cubic LiY in Fd-3m by r²SCAN => ρ 3.02 g/cc, energy relative to competing phases 339 meV atom⁻¹, E$_{coh}$ per atom 2.51 eV/atom, D(E$_{F}$) 0.68 per eV per atom
triclinic NbVMn$_{4}$ in P1 by r²SCAN (remark: the magnetic order is undecided) => max. atomic moment 3.06 Bohr magnetons, magnetic polarization J 0.13 T, magnitude of the spin polarization at the Fermi level 34 %